A neutral O atom on As's site in bare GaAs(110) surface (1.35 nm² simulation cell) was studied in r²SCAN+rVV10, where its Bader charge of the O atom (in the sixth atomic layer) equals -1.29 e.